[rev-vdW-DF2] orthorhombic HfPt5 [#65]: density of electronic states g(E) within roughly 0.2 eV on either side of the Fermi level = 0.749 states/eV per atom